Relaxed structures from a DFT study of the reaction OH* + tBuOH → OtBu* + H2O (surface group's replacement) on hydroxylated rutile SnO2(110), with 4.7 terminal OH and 4.7 bridging OH per nm²

They can include metastable forms and reference structures, such as a clean host or a free molecule. Learned potentials proposed many of the starting structures, and made any amorphous part.

A slab (C4H34O109Sn48), relaxed in r2SCAN+rVV10 with the first 90 atoms held:
195
Lattice="11.7086 0 0 4.0184 10.9974 0 0 0 32.5" pbc="T T F"
H 0.828 0.143 6.004
H 3.453 1.976 6.006
H 6.062 3.806 6
H 8.692 5.643 6.003
H 11.317 7.475 6.007
H 13.927 9.304 6.001
O 2.922 1.295 6.444
O 5.537 3.125 6.444
O 8.164 4.962 6.444
O 10.786 6.794 6.445
O 13.402 8.622 6.445
O 4.319 10.459 6.444
H 6.565 1.755 6.693
H 9.187 3.588 6.692
H 11.807 5.422 6.694
H 2.718 7.256 6.695
H 5.341 9.089 6.694
H 7.963 10.921 6.693
O 7.095 1.01 7.107
O 9.716 2.843 7.107
O 12.337 4.676 7.109
O 3.249 6.51 7.108
O 5.871 8.343 7.108
O 8.492 10.176 7.108
O 9.669 0.12 8.24
O 12.29 1.953 8.241
O 3.202 3.786 8.242
O 5.824 5.619 8.24
O 8.445 7.452 8.241
O 11.066 9.284 8.242
Sn 2.659 1.777 8.392
Sn 5.279 3.61 8.392
Sn 7.901 5.443 8.391
Sn 10.522 7.275 8.392
Sn 13.143 9.109 8.392
Sn 4.056 10.942 8.392
Sn 8.5 1.793 8.464
Sn 11.122 3.626 8.466
Sn 2.034 5.459 8.466
Sn 4.655 7.292 8.465
Sn 7.277 9.125 8.466
Sn 9.898 10.958 8.466
O 4.719 1.633 8.638
O 7.339 3.466 8.635
O 9.961 5.299 8.638
O 12.582 7.132 8.639
O 3.494 8.965 8.635
O 6.116 10.798 8.637
O 7.262 0.776 9.745
O 9.883 2.609 9.745
O 12.504 4.442 9.746
O 3.417 6.274 9.745
O 6.038 8.107 9.745
O 8.659 9.94 9.746
O 11.658 0.071 10.449
O 2.571 1.904 10.45
O 5.192 3.738 10.449
O 7.813 5.571 10.449
O 10.434 7.403 10.45
O 13.055 9.236 10.45
Sn 1.314 0.911 11.747
O 5.114 1.058 11.712
Sn 3.936 2.744 11.747
O 7.735 2.891 11.712
Sn 6.556 4.577 11.747
O 10.356 4.724 11.713
Sn 9.178 6.41 11.747
O 12.977 6.557 11.713
Sn 11.799 8.243 11.747
O 3.89 8.39 11.713
Sn 14.42 10.076 11.748
O 6.511 10.223 11.714
Sn 7.173 0.905 11.802
Sn 9.794 2.737 11.802
Sn 12.415 4.57 11.802
Sn 3.328 6.403 11.802
Sn 5.949 8.236 11.802
Sn 8.57 10.069 11.803
O 9.226 0.759 11.857
O 11.847 2.592 11.857
O 2.76 4.425 11.858
O 5.381 6.258 11.858
O 8.002 8.091 11.858
O 10.623 9.924 11.857
O 2.657 1.782 13.054
O 5.278 3.615 13.054
O 7.899 5.448 13.054
O 10.52 7.281 13.055
O 13.141 9.114 13.055
O 4.054 10.947 13.054
O 7.123 0.978 13.845
O 9.745 2.811 13.849
O 3.275 6.471 13.849
O 5.898 8.309 13.847
O 8.517 10.141 13.847
O 12.367 4.642 13.852
O 9.642 0.168 15.044
O 12.262 1.997 15.042
O 3.173 3.83 15.048
O 5.8 5.664 15.046
O 8.417 7.497 15.041
O 11.037 9.329 15.043
Sn 5.843 0.013 15.149
Sn 11.695 0.02 15.1
Sn 2.606 1.853 15.099
Sn 5.227 3.687 15.097
Sn 7.851 5.519 15.102
Sn 10.47 7.351 15.101
Sn 13.091 9.185 15.098
O 4.665 1.699 15.19
Sn 8.468 1.849 15.153
O 7.288 3.533 15.19
Sn 11.09 3.68 15.158
O 9.909 5.364 15.195
Sn 13.703 5.511 15.169
O 12.528 7.198 15.186
Sn 4.62 7.344 15.15
O 3.442 9.032 15.191
Sn 7.241 9.177 15.155
O 6.063 10.863 15.19
O 7.209 0.85 16.442
O 3.375 6.345 16.449
O 9.833 2.69 16.457
O 12.442 4.513 16.47
O 5.988 8.18 16.451
O 8.607 10.017 16.452
O 13 9.316 17.148
O 11.606 0.157 17.157
O 2.513 1.978 17.155
O 5.14 3.812 17.151
O 7.775 5.645 17.164
O 10.377 7.471 17.158
O 7.678 2.954 18.247
O 12.929 6.625 18.204
O 5.066 1.122 18.268
O 10.302 4.776 18.344
O 3.843 8.455 18.256
O 6.459 10.286 18.266
Sn 1.28 0.963 18.44
Sn 3.902 2.794 18.428
Sn 6.521 4.63 18.427
Sn 11.768 8.29 18.429
Sn 14.386 10.122 18.428
Sn 7.122 0.973 18.491
Sn 9.74 2.799 18.514
Sn 12.369 4.652 18.543
Sn 3.273 6.479 18.504
Sn 9.149 6.463 18.456
Sn 5.898 8.309 18.508
Sn 8.52 10.14 18.509
O 9.196 0.793 18.638
O 11.816 2.639 18.708
O 2.739 4.465 18.65
O 5.352 6.302 18.662
O 7.975 8.133 18.669
O 10.597 9.967 18.656
O 2.701 1.736 19.785
O 5.306 3.58 19.789
O 7.91 5.416 19.803
O 10.563 7.249 19.794
O 13.176 9.073 19.785
O 4.079 10.904 19.793
H 3.231 0.988 20.199
H 5.834 2.84 20.204
H 8.412 4.671 20.232
H 11.131 6.514 20.206
H 13.712 8.319 20.189
H 4.61 10.157 20.205
O 6.899 1.469 20.448
O 12.231 5.298 20.445
O 2.973 6.951 20.445
O 9.332 3.136 20.479
O 5.636 8.797 20.457
O 8.259 10.623 20.458
H 8.648 2.498 20.75
H 2.328 6.314 20.801
H 6.416 0.779 20.923
H 5.122 8.112 20.908
H 7.728 9.942 20.895
H 11.88 4.702 21.158
H 12.154 1.659 21.621
H 10.395 3.511 21.79
H 1.706 2.83 22.034
C 0.943 2.169 22.448
O 11.027 3.954 22.397
H 10.052 1.517 22.992
H 1.438 1.415 23.065
C 11.636 2.967 23.256
C 10.545 2.057 23.805
H 13.052 4.436 23.947
H 9.797 2.642 24.342
C 12.313 3.751 24.366
H 10.966 1.319 24.49
H 11.577 4.335 24.92
H 12.821 3.077 25.057

A slab (C4H34O109Sn48), relaxed in r2SCAN+rVV10 with the first 90 atoms held:
195
Lattice="11.7086 0 0 4.0184 10.9974 0 0 0 32.5" pbc="T T F"
H 0.828 0.143 6.004
H 3.453 1.976 6.006
H 6.062 3.806 6
H 8.692 5.643 6.003
H 11.317 7.475 6.007
H 13.927 9.304 6.001
O 2.922 1.295 6.444
O 5.537 3.125 6.444
O 8.164 4.962 6.444
O 10.786 6.794 6.445
O 13.402 8.622 6.445
O 4.319 10.459 6.444
H 6.565 1.755 6.693
H 9.187 3.588 6.692
H 11.807 5.422 6.694
H 2.718 7.256 6.695
H 5.341 9.089 6.694
H 7.963 10.921 6.693
O 7.095 1.01 7.107
O 9.716 2.843 7.107
O 12.337 4.676 7.109
O 3.249 6.51 7.108
O 5.871 8.343 7.108
O 8.492 10.176 7.108
O 9.669 0.12 8.24
O 12.29 1.953 8.241
O 3.202 3.786 8.242
O 5.824 5.619 8.24
O 8.445 7.452 8.241
O 11.066 9.284 8.242
Sn 2.659 1.777 8.392
Sn 5.279 3.61 8.392
Sn 7.901 5.443 8.391
Sn 10.522 7.275 8.392
Sn 13.143 9.109 8.392
Sn 4.056 10.942 8.392
Sn 8.5 1.793 8.464
Sn 11.122 3.626 8.466
Sn 2.034 5.459 8.466
Sn 4.655 7.292 8.465
Sn 7.277 9.125 8.466
Sn 9.898 10.958 8.466
O 4.719 1.633 8.638
O 7.339 3.466 8.635
O 9.961 5.299 8.638
O 12.582 7.132 8.639
O 3.494 8.965 8.635
O 6.116 10.798 8.637
O 7.262 0.776 9.745
O 9.883 2.609 9.745
O 12.504 4.442 9.746
O 3.417 6.274 9.745
O 6.038 8.107 9.745
O 8.659 9.94 9.746
O 11.658 0.071 10.449
O 2.571 1.904 10.45
O 5.192 3.738 10.449
O 7.813 5.571 10.449
O 10.434 7.403 10.45
O 13.055 9.236 10.45
Sn 1.314 0.911 11.747
O 5.114 1.058 11.712
Sn 3.936 2.744 11.747
O 7.735 2.891 11.712
Sn 6.556 4.577 11.747
O 10.356 4.724 11.713
Sn 9.178 6.41 11.747
O 12.977 6.557 11.713
Sn 11.799 8.243 11.747
O 3.89 8.39 11.713
Sn 14.42 10.076 11.748
O 6.511 10.223 11.714
Sn 7.173 0.905 11.802
Sn 9.794 2.737 11.802
Sn 12.415 4.57 11.802
Sn 3.328 6.403 11.802
Sn 5.949 8.236 11.802
Sn 8.57 10.069 11.803
O 9.226 0.759 11.857
O 11.847 2.592 11.857
O 2.76 4.425 11.858
O 5.381 6.258 11.858
O 8.002 8.091 11.858
O 10.623 9.924 11.857
O 2.657 1.782 13.054
O 5.278 3.615 13.054
O 7.899 5.448 13.054
O 10.52 7.281 13.055
O 13.141 9.114 13.055
O 4.054 10.947 13.054
O 7.122 0.973 13.848
O 9.745 2.809 13.848
O 12.364 4.64 13.848
O 3.277 6.474 13.846
O 5.9 8.309 13.847
O 8.522 10.141 13.85
O 9.645 0.165 15.048
O 12.263 1.997 15.045
O 3.173 3.829 15.046
O 5.797 5.665 15.046
O 8.417 7.496 15.044
O 11.037 9.328 15.049
Sn 11.697 0.019 15.101
Sn 2.607 1.851 15.102
Sn 5.228 3.686 15.098
Sn 7.851 5.518 15.101
Sn 4.621 7.346 15.15
Sn 10.47 7.35 15.101
Sn 13.091 9.185 15.097
Sn 5.842 0.013 15.163
O 4.665 1.699 15.186
Sn 8.466 1.846 15.151
O 7.287 3.532 15.191
Sn 11.087 3.678 15.156
O 9.909 5.363 15.188
Sn 13.706 5.51 15.151
O 12.529 7.197 15.191
O 3.442 9.031 15.187
Sn 7.245 9.178 15.154
O 6.064 10.863 15.195
O 7.218 0.85 16.448
O 3.364 6.348 16.444
O 5.982 8.192 16.45
O 9.834 2.682 16.453
O 12.451 4.518 16.456
O 8.598 10.017 16.461
O 11.618 0.143 17.162
O 2.515 1.973 17.163
O 5.138 3.814 17.151
O 7.768 5.646 17.158
O 10.382 7.468 17.157
O 13.009 9.306 17.151
O 5.064 1.124 18.219
O 7.689 2.953 18.258
O 10.305 4.787 18.276
O 12.934 6.617 18.274
O 3.834 8.45 18.25
O 6.461 10.278 18.331
Sn 3.908 2.788 18.434
Sn 6.525 4.621 18.426
Sn 11.768 8.289 18.427
Sn 14.385 10.126 18.428
Sn 1.284 0.96 18.451
Sn 7.121 0.977 18.503
Sn 9.745 2.809 18.509
Sn 12.365 4.641 18.515
Sn 3.281 6.468 18.495
Sn 9.141 6.464 18.451
Sn 5.895 8.301 18.503
Sn 8.53 10.144 18.529
O 5.354 6.292 18.639
O 10.611 9.962 18.631
O 9.2 0.802 18.663
O 11.822 2.632 18.672
O 2.735 4.463 18.664
O 7.966 8.136 18.653
O 2.698 1.738 19.803
O 5.315 3.572 19.789
O 7.925 5.399 19.796
O 10.56 7.247 19.789
O 13.172 9.076 19.79
O 4.072 10.909 19.803
H 3.23 1.004 20.233
H 5.851 2.818 20.191
H 8.457 4.648 20.202
H 11.086 6.504 20.21
H 13.701 8.336 20.205
H 4.582 10.164 20.226
O 6.821 1.446 20.446
O 9.477 3.292 20.461
O 12.107 5.124 20.465
O 3.062 6.965 20.453
O 5.507 8.65 20.475
O 8.396 10.707 20.454
H 6.191 0.797 20.804
H 4.826 8.01 20.75
H 8.959 2.606 20.906
H 11.573 4.446 20.902
H 2.573 6.277 20.925
H 8.27 9.94 21.059
H 6.962 8.397 21.424
O 7.893 8.373 21.728
H 6.877 5.997 22.212
H 9.365 6.223 22.218
H 10.126 7.707 22.809
C 9.33 6.985 23
C 7.978 7.683 22.989
C 6.843 6.668 23.072
H 5.873 7.173 23.084
H 6.922 6.073 23.983
H 9.513 6.507 23.963
H 8.683 9.441 24.024
C 7.881 8.706 24.115
H 6.926 9.233 24.066
H 7.961 8.226 25.093

A slab (C4H34O109Sn48), relaxed in r2SCAN+rVV10 with the first 90 atoms held:
195
Lattice="11.7086 0 0 4.0184 10.9974 0 0 0 32.5" pbc="T T F"
H 0.828 0.143 6.004
H 3.453 1.976 6.006
H 6.062 3.806 6
H 8.692 5.643 6.003
H 11.317 7.475 6.007
H 13.927 9.304 6.001
O 2.922 1.295 6.444
O 5.537 3.125 6.444
O 8.164 4.962 6.444
O 10.786 6.794 6.445
O 13.402 8.622 6.445
O 4.319 10.459 6.444
H 6.565 1.755 6.693
H 9.187 3.588 6.692
H 11.807 5.422 6.694
H 2.718 7.256 6.695
H 5.341 9.089 6.694
H 7.963 10.921 6.693
O 7.095 1.01 7.107
O 9.716 2.843 7.107
O 12.337 4.676 7.109
O 3.249 6.51 7.108
O 5.871 8.343 7.108
O 8.492 10.176 7.108
O 9.669 0.12 8.24
O 12.29 1.953 8.241
O 3.202 3.786 8.242
O 5.824 5.619 8.24
O 8.445 7.452 8.241
O 11.066 9.284 8.242
Sn 2.659 1.777 8.392
Sn 5.279 3.61 8.392
Sn 7.901 5.443 8.391
Sn 10.522 7.275 8.392
Sn 13.143 9.109 8.392
Sn 4.056 10.942 8.392
Sn 8.5 1.793 8.464
Sn 11.122 3.626 8.466
Sn 2.034 5.459 8.466
Sn 4.655 7.292 8.465
Sn 7.277 9.125 8.466
Sn 9.898 10.958 8.466
O 4.719 1.633 8.638
O 7.339 3.466 8.635
O 9.961 5.299 8.638
O 12.582 7.132 8.639
O 3.494 8.965 8.635
O 6.116 10.798 8.637
O 7.262 0.776 9.745
O 9.883 2.609 9.745
O 12.504 4.442 9.746
O 3.417 6.274 9.745
O 6.038 8.107 9.745
O 8.659 9.94 9.746
O 11.658 0.071 10.449
O 2.571 1.904 10.45
O 5.192 3.738 10.449
O 7.813 5.571 10.449
O 10.434 7.403 10.45
O 13.055 9.236 10.45
Sn 1.314 0.911 11.747
O 5.114 1.058 11.712
Sn 3.936 2.744 11.747
O 7.735 2.891 11.712
Sn 6.556 4.577 11.747
O 10.356 4.724 11.713
Sn 9.178 6.41 11.747
O 12.977 6.557 11.713
Sn 11.799 8.243 11.747
O 3.89 8.39 11.713
Sn 14.42 10.076 11.748
O 6.511 10.223 11.714
Sn 7.173 0.905 11.802
Sn 9.794 2.737 11.802
Sn 12.415 4.57 11.802
Sn 3.328 6.403 11.802
Sn 5.949 8.236 11.802
Sn 8.57 10.069 11.803
O 9.226 0.759 11.857
O 11.847 2.592 11.857
O 2.76 4.425 11.858
O 5.381 6.258 11.858
O 8.002 8.091 11.858
O 10.623 9.924 11.857
O 2.657 1.782 13.054
O 5.278 3.615 13.054
O 7.899 5.448 13.054
O 10.52 7.281 13.055
O 13.141 9.114 13.055
O 4.054 10.947 13.054
O 7.122 0.976 13.846
O 9.745 2.811 13.847
O 12.366 4.643 13.849
O 3.276 6.472 13.848
O 5.9 8.307 13.848
O 8.519 10.139 13.848
O 9.642 0.167 15.045
O 12.262 1.997 15.043
O 3.174 3.83 15.048
O 5.8 5.664 15.046
O 8.418 7.496 15.045
O 11.037 9.328 15.046
Sn 11.696 0.019 15.102
Sn 8.466 1.847 15.15
Sn 2.606 1.851 15.101
Sn 5.228 3.686 15.097
Sn 7.851 5.518 15.101
Sn 10.471 7.35 15.103
Sn 13.091 9.185 15.099
Sn 5.843 0.012 15.152
O 4.666 1.698 15.19
O 7.288 3.532 15.186
Sn 11.09 3.679 15.155
O 9.909 5.364 15.194
Sn 13.706 5.512 15.163
O 12.529 7.198 15.186
Sn 4.621 7.345 15.151
O 3.442 9.031 15.19
Sn 7.242 9.177 15.156
O 6.064 10.862 15.188
O 7.21 0.848 16.444
O 9.827 2.693 16.45
O 3.372 6.349 16.448
O 12.443 4.518 16.46
O 5.989 8.181 16.453
O 8.606 10.017 16.456
O 11.613 0.148 17.159
O 2.519 1.968 17.157
O 5.147 3.807 17.151
O 7.773 5.642 17.162
O 10.378 7.473 17.163
O 13.001 9.313 17.151
O 12.928 6.623 18.218
O 5.07 1.119 18.274
O 7.679 2.951 18.25
O 10.306 4.78 18.33
O 3.844 8.451 18.26
O 6.459 10.286 18.276
Sn 3.904 2.791 18.426
Sn 6.522 4.627 18.429
Sn 11.771 8.287 18.434
Sn 14.389 10.12 18.427
Sn 1.277 0.966 18.452
Sn 7.126 0.969 18.495
Sn 9.74 2.803 18.503
Sn 12.375 4.645 18.528
Sn 3.276 6.475 18.503
Sn 9.148 6.459 18.451
Sn 5.9 8.308 18.51
Sn 8.52 10.14 18.515
O 9.199 0.793 18.639
O 2.747 4.464 18.631
O 11.811 2.637 18.652
O 5.355 6.301 18.664
O 7.977 8.13 18.671
O 10.599 9.962 18.663
O 2.697 1.749 19.79
O 5.308 3.578 19.79
O 7.917 5.41 19.803
O 10.561 7.238 19.803
O 13.178 9.071 19.789
O 4.08 10.898 19.797
H 3.223 1.005 20.211
H 5.837 2.838 20.205
H 8.428 4.664 20.226
H 11.093 6.504 20.233
H 13.714 8.316 20.191
H 4.612 10.148 20.203
O 2.975 6.943 20.446
O 6.907 1.467 20.453
O 9.353 3.152 20.474
O 12.243 5.21 20.454
O 5.634 8.79 20.461
O 8.262 10.621 20.465
H 8.674 2.512 20.751
H 2.343 6.294 20.801
H 6.418 0.779 20.925
H 5.116 8.104 20.907
H 7.726 9.943 20.9
H 12.118 4.442 21.058
H 10.815 2.897 21.421
O 11.747 2.875 21.722
H 10.729 0.504 22.24
H 1.513 0.735 22.232
H 2.273 2.222 22.818
C 1.476 1.501 23.009
C 11.833 2.2 22.992
C 10.697 1.19 23.09
H 9.728 1.698 23.092
H 10.772 0.609 24.011
H 1.656 1.028 23.976
H 12.546 3.968 24.005
C 11.741 3.238 24.106
H 10.788 3.768 24.052
H 11.82 2.769 25.089

A slab (C4H34O109Sn48), relaxed in r2SCAN+rVV10 with the first 90 atoms held:
195
Lattice="11.7086 0 0 4.0184 10.9974 0 0 0 32.5" pbc="T T F"
H 0.828 0.143 6.003
H 3.453 1.976 6.006
H 6.062 3.806 6
H 8.692 5.643 6.003
H 11.317 7.475 6.007
H 13.927 9.304 6.001
O 2.922 1.295 6.444
O 5.537 3.125 6.444
O 8.164 4.962 6.444
O 10.786 6.794 6.445
O 13.402 8.622 6.445
O 4.319 10.459 6.444
H 6.565 1.755 6.693
H 9.187 3.588 6.692
H 11.807 5.422 6.694
H 2.718 7.256 6.695
H 5.341 9.089 6.694
H 7.963 10.921 6.693
O 7.095 1.01 7.107
O 9.716 2.843 7.107
O 12.337 4.676 7.109
O 3.249 6.51 7.108
O 5.871 8.343 7.108
O 8.492 10.176 7.108
O 9.669 0.12 8.24
O 12.29 1.953 8.241
O 3.202 3.786 8.242
O 5.824 5.618 8.24
O 8.445 7.452 8.241
O 11.066 9.284 8.242
Sn 2.659 1.777 8.392
Sn 5.279 3.61 8.392
Sn 7.901 5.443 8.391
Sn 10.522 7.275 8.392
Sn 13.143 9.109 8.392
Sn 4.056 10.942 8.392
Sn 8.5 1.793 8.464
Sn 11.122 3.626 8.466
Sn 2.034 5.459 8.466
Sn 4.655 7.292 8.465
Sn 7.277 9.125 8.466
Sn 9.898 10.958 8.466
O 4.719 1.633 8.638
O 7.339 3.466 8.635
O 9.961 5.299 8.638
O 12.582 7.132 8.638
O 3.494 8.965 8.635
O 6.116 10.798 8.637
O 7.262 0.776 9.745
O 9.883 2.609 9.745
O 12.504 4.442 9.746
O 3.417 6.274 9.746
O 6.038 8.107 9.745
O 8.659 9.94 9.746
O 11.658 0.071 10.449
O 5.192 3.738 10.449
O 7.813 5.57 10.449
O 2.571 1.904 10.45
O 10.434 7.403 10.45
O 13.056 9.236 10.45
Sn 1.314 0.911 11.747
O 5.114 1.058 11.712
Sn 3.936 2.744 11.747
O 7.735 2.891 11.712
Sn 6.556 4.577 11.747
O 10.356 4.724 11.713
Sn 9.178 6.41 11.747
O 12.977 6.557 11.713
Sn 11.799 8.243 11.747
O 3.89 8.39 11.713
Sn 14.42 10.076 11.748
O 6.511 10.223 11.714
Sn 7.173 0.904 11.802
Sn 9.794 2.737 11.802
Sn 12.415 4.57 11.802
Sn 3.328 6.403 11.802
Sn 5.949 8.236 11.802
Sn 8.57 10.069 11.802
O 9.226 0.759 11.857
O 11.847 2.592 11.857
O 2.76 4.425 11.858
O 5.381 6.258 11.858
O 8.002 8.091 11.858
O 10.623 9.924 11.857
O 2.657 1.782 13.054
O 5.278 3.615 13.054
O 7.899 5.448 13.054
O 10.52 7.28 13.054
O 13.141 9.114 13.054
O 4.054 10.947 13.054
O 7.121 0.972 13.848
O 9.744 2.81 13.847
O 12.363 4.642 13.847
O 3.279 6.477 13.846
O 5.9 8.309 13.85
O 8.522 10.14 13.852
O 9.646 0.165 15.046
O 12.263 1.998 15.04
O 3.173 3.83 15.042
O 5.797 5.666 15.043
O 8.418 7.496 15.041
O 11.036 9.328 15.048
Sn 11.697 0.02 15.102
Sn 8.466 1.845 15.149
Sn 2.607 1.851 15.101
Sn 5.227 3.686 15.097
Sn 7.85 5.519 15.099
Sn 13.707 5.511 15.148
Sn 10.47 7.35 15.1
Sn 13.091 9.185 15.097
Sn 5.841 0.012 15.167
O 4.665 1.699 15.184
O 7.288 3.533 15.19
Sn 11.087 3.678 15.155
O 9.909 5.364 15.189
O 12.529 7.198 15.191
Sn 4.623 7.348 15.154
O 3.443 9.031 15.189
Sn 7.245 9.177 15.157
O 6.064 10.862 15.194
O 7.222 0.845 16.446
O 9.835 2.681 16.45
O 3.363 6.349 16.443
O 12.452 4.519 16.452
O 5.988 8.19 16.459
O 8.597 10.01 16.468
O 5.135 3.819 17.147
O 11.621 0.146 17.163
O 2.513 1.971 17.157
O 7.761 5.656 17.155
O 10.377 7.475 17.158
O 13.006 9.308 17.151
O 5.067 1.128 18.196
O 7.689 2.955 18.249
O 3.834 8.451 18.248
O 10.305 4.787 18.267
O 12.929 6.62 18.272
O 6.458 10.274 18.345
Sn 3.906 2.79 18.428
Sn 6.524 4.621 18.424
Sn 9.142 6.461 18.442
Sn 11.765 8.293 18.429
Sn 14.385 10.128 18.427
Sn 1.286 0.963 18.456
Sn 7.119 0.98 18.501
Sn 9.744 2.809 18.506
Sn 12.365 4.641 18.51
Sn 3.278 6.471 18.492
Sn 5.896 8.298 18.518
Sn 8.527 10.152 18.538
O 5.352 6.292 18.64
O 10.605 9.963 18.643
O 9.198 0.802 18.66
O 11.821 2.634 18.669
O 2.734 4.468 18.657
O 7.971 8.138 18.71
O 2.702 1.748 19.794
O 5.314 3.573 19.783
O 7.927 5.397 19.786
O 10.558 7.24 19.794
O 13.17 9.079 19.79
O 4.065 10.914 19.803
H 3.27 1.013 20.204
H 5.851 2.818 20.186
H 8.457 4.65 20.201
H 11.091 6.49 20.202
H 13.698 8.338 20.205
H 4.567 10.166 20.231
O 6.818 1.454 20.441
O 8.399 10.797 20.437
O 9.478 3.292 20.456
O 12.101 5.125 20.459
O 3.057 6.966 20.45
O 5.477 8.637 20.483
H 4.789 7.999 20.747
H 6.172 0.816 20.795
H 8.961 2.607 20.904
H 11.567 4.445 20.894
H 2.573 6.276 20.924
H 8.071 10.181 21.144
H 8.975 7.462 21.791
H 6.561 8.992 21.796
H 7.37 6.752 22.017
O 7.248 9.416 22.355
C 8.217 7.207 22.535
H 8.636 6.465 23.218
H 9.721 9.387 23.2
C 7.78 8.455 23.289
H 5.833 7.672 23.81
C 8.964 9.142 23.948
C 6.694 8.126 24.307
H 8.644 10.065 24.433
H 9.417 8.492 24.697
H 6.362 9.035 24.81
H 7.061 7.423 25.057

A slab (C4H32O108Sn48), relaxed in r2SCAN+rVV10 with the first 90 atoms held:
192
Lattice="11.7086 0 0 4.0184 10.9974 0 0 0 32.5" pbc="T T F"
H 0.828 0.143 6.004
H 3.453 1.976 6.006
H 6.062 3.806 6
H 8.692 5.643 6.003
H 11.317 7.475 6.007
H 13.927 9.304 6.001
O 2.922 1.295 6.444
O 5.537 3.125 6.444
O 8.164 4.962 6.444
O 10.786 6.794 6.445
O 13.402 8.622 6.445
O 4.319 10.459 6.444
H 6.565 1.755 6.693
H 9.187 3.588 6.692
H 11.807 5.422 6.694
H 2.718 7.256 6.695
H 5.341 9.089 6.694
H 7.963 10.921 6.693
O 7.095 1.01 7.107
O 9.716 2.843 7.107
O 12.337 4.676 7.109
O 3.249 6.51 7.108
O 5.871 8.343 7.108
O 8.492 10.176 7.108
O 9.669 0.12 8.24
O 12.29 1.953 8.241
O 3.202 3.786 8.242
O 5.824 5.619 8.24
O 8.445 7.452 8.241
O 11.066 9.284 8.242
Sn 2.659 1.777 8.392
Sn 5.279 3.61 8.392
Sn 7.901 5.443 8.391
Sn 10.522 7.275 8.392
Sn 13.143 9.109 8.392
Sn 4.056 10.942 8.392
Sn 8.5 1.793 8.464
Sn 11.122 3.626 8.466
Sn 2.034 5.459 8.466
Sn 4.655 7.292 8.465
Sn 7.277 9.125 8.466
Sn 9.898 10.958 8.466
O 4.719 1.633 8.638
O 7.339 3.466 8.635
O 9.961 5.299 8.638
O 12.582 7.132 8.639
O 3.494 8.965 8.635
O 6.116 10.798 8.637
O 7.262 0.776 9.745
O 9.883 2.609 9.745
O 12.504 4.442 9.746
O 3.417 6.274 9.745
O 6.038 8.107 9.745
O 8.659 9.94 9.746
O 11.658 0.071 10.449
O 2.571 1.904 10.45
O 5.192 3.738 10.449
O 7.813 5.571 10.449
O 10.434 7.403 10.45
O 13.055 9.236 10.45
Sn 1.314 0.911 11.747
O 5.114 1.058 11.712
Sn 3.936 2.744 11.747
O 7.735 2.891 11.712
Sn 6.556 4.577 11.747
O 10.356 4.724 11.713
Sn 9.178 6.41 11.747
O 12.977 6.557 11.713
Sn 11.799 8.243 11.747
O 3.89 8.39 11.713
Sn 14.42 10.076 11.748
O 6.511 10.223 11.714
Sn 7.173 0.905 11.802
Sn 9.794 2.737 11.802
Sn 12.415 4.57 11.802
Sn 3.328 6.403 11.802
Sn 5.949 8.236 11.802
Sn 8.57 10.069 11.803
O 9.226 0.759 11.857
O 11.847 2.592 11.857
O 2.76 4.425 11.858
O 5.381 6.258 11.858
O 8.002 8.091 11.858
O 10.623 9.924 11.857
O 2.657 1.782 13.054
O 5.278 3.615 13.054
O 7.899 5.448 13.054
O 10.52 7.281 13.055
O 13.141 9.114 13.055
O 4.054 10.947 13.054
O 7.121 0.977 13.845
O 9.741 2.811 13.845
O 12.366 4.644 13.844
O 3.284 6.478 13.852
O 5.898 8.307 13.855
O 8.515 10.136 13.851
O 9.642 0.166 15.039
O 12.261 1.996 15.041
O 3.176 3.833 15.046
O 5.798 5.664 15.045
O 8.414 7.496 15.045
O 11.04 9.331 15.048
Sn 5.842 0.013 15.148
Sn 11.694 0.018 15.103
Sn 2.605 1.853 15.097
Sn 5.229 3.687 15.097
Sn 11.086 3.678 15.145
Sn 7.849 5.519 15.099
Sn 10.468 7.353 15.096
Sn 13.094 9.185 15.1
O 4.666 1.7 15.188
Sn 8.466 1.845 15.151
O 7.288 3.532 15.191
O 9.908 5.365 15.192
Sn 13.711 5.517 15.151
O 12.528 7.199 15.187
Sn 4.629 7.349 15.17
O 3.444 9.031 15.196
Sn 7.232 9.173 15.169
O 6.062 10.863 15.193
O 7.214 0.847 16.445
O 9.833 2.682 16.447
O 12.454 4.508 16.437
O 8.608 10.01 16.449
O 3.364 6.36 16.458
O 5.981 8.185 16.489
O 11.604 0.139 17.163
O 2.516 1.973 17.151
O 5.14 3.825 17.152
O 7.756 5.653 17.157
O 10.37 7.487 17.151
O 13.023 9.309 17.158
O 5.066 1.131 18.225
O 12.905 6.616 18.212
O 7.686 2.956 18.258
O 10.306 4.786 18.259
O 3.853 8.453 18.345
O 6.459 10.278 18.272
Sn 1.282 0.959 18.436
Sn 3.902 2.797 18.423
Sn 6.522 4.628 18.435
Sn 9.147 6.46 18.429
Sn 11.764 8.296 18.421
Sn 7.12 0.98 18.5
Sn 9.745 2.807 18.502
Sn 12.363 4.641 18.485
Sn 3.263 6.476 18.509
Sn 14.389 10.127 18.458
Sn 8.522 10.15 18.493
O 2.728 4.463 18.635
Sn 5.904 8.306 18.59
O 10.597 9.969 18.642
O 9.197 0.802 18.666
O 11.821 2.636 18.657
O 5.347 6.301 18.688
O 7.983 8.135 18.701
O 2.691 1.752 19.786
O 5.307 3.576 19.789
O 7.951 5.389 19.784
O 10.551 7.245 19.789
O 13.157 9.068 19.794
O 4.087 10.924 19.802
H 3.244 1.012 20.186
H 5.838 2.826 20.196
H 8.485 4.634 20.188
H 11.082 6.502 20.199
H 13.665 8.292 20.191
H 4.638 10.19 20.227
O 6.844 1.456 20.447
O 12.125 5.132 20.441
O 2.822 6.868 20.438
O 8.329 10.709 20.426
O 9.482 3.289 20.453
O 5.705 8.937 20.522
H 13.895 6.202 20.75
H 6.278 0.786 20.859
H 8.949 2.609 20.889
H 11.628 4.443 20.903
H 7.804 10.048 20.897
H 4.868 6.43 21.343
H 6.647 6.509 21.349
C 5.737 6.85 21.843
C 5.677 8.368 21.861
H 3.527 8.488 21.991
H 7.82 8.55 22.163
C 4.398 8.865 22.526
H 4.373 9.957 22.541
C 6.89 8.903 22.619
H 6.884 9.996 22.652
H 5.753 6.477 22.87
H 4.345 8.511 23.557
H 6.878 8.545 23.65
